Simulation summary

ZnCdHfO4 in Amm2 was studied in MACE-MPA-0 (machine-learned potential) (remark: doubtful: the cell and its end members may not have kept one structure), where its energy of mixing from Zn2HfO4 and Cd2HfO4 in the Cmmm structure equals 35.59 meV/atom.